DFT results

orthorhombic Cs2RbNbSe4 (space group Cmc2_1, orthorhombic) by HSEsol → computed band gap 2.81 eV
Sc2TiMnRh2 (space group P-3m1) by DFT (PBEsol) → formation energy -0.57 eV per atom
orthorhombic NaLuGe (space group Pnma, orthorhombic) by the RPA on the rivals' mixture (on r²SCAN's orbitals) → energy above the rivals' mixture by the RPA 66 meV per atom
orthorhombic K2CaCdSb2 (space group Pmc2_1, orthorhombic) by r²SCAN+rVV10 → bulk modulus 28 GPa